1. Hg₂Ag₃LiSi₂Se₈ (space group No. 1): HSE06 (remark: doubtful: it includes the strain energy of another functional's geometry) enthalpy of mixing ΔH_mix from the Pmn21 end members Li₂HgSiSe₄ and Ag₂HgSiSe₄ -0.599 meV per atom